Formula  Symmetry  Case  Theory  Surface energy [J/m^2]
tetragonal FeZn₂  I4₁/amd, #141  (001)-oriented surface, 5.4-Å-thick slab  DFT-PBEsol  2.01